Simulation summary

[rev-vdW-DF2] hexagonal W2SSe3 in No. 187: density = 8.847 g/cm³, mean distance to the nearest neighbour = 2.514 Å, lattice constant a = 3.267 Å, lattice constant c = 25.85 Å
[DFT (PBE)] W3VGeSi7 in I4mm: density = 8.778 g/cm³, mean distance to the nearest neighbour = 2.591 Å, lattice constant a = 4.564 Å, lattice constant c = 15.83 Å, mean distance from the V site to its 10 nearest neighbours = 2.610 Å